{"formula": "BiLi3Se3", "sg": "R3c", "xc": "LAK", "remark": "doubtful", "hole effective mass mh* harmonically averaged over directions [m₀]": 0.979}